First-principles data

The nitrogen–vacancy complex (NP–VP) in zincblende InP (No. 216) (in its lowest form at each charge) was studied in DD-r²SCAN, where its lowest diagonal component of the elastic dipole tensor in its principal axes, for charge state -1 and a Fermi level at the valence band edge (positive if it swells the crystal) equals -25.8 eV, its elastic dipole P_mid (intermediate eigenvalue, positive for outward expansion of the crystal), charge -1, EF = VBM equals -24.7 eV and its highest principal component of the elastic dipole tensor, P_max (charge state -1, Fermi level at the valence band maximum, positive for expansion of the host) equals -13.3 eV.
The antimony–carbon complex (Sb_Si–Cᵢ) in Si-I (in its lowest form at each charge) was studied in HSE06, where its P_min (q = 0), lowest principal value of the elastic dipole tensor Pij (P > 0 for expansion) equals 2.3 eV, its middle principal value of the elastic dipole tensor Pij at q = 0 (positive = expands the crystal) equals 9.6 eV and its maximum eigenvalue of the elastic dipole tensor Pij for q = 0 (positive = expansive) equals 22.0 eV.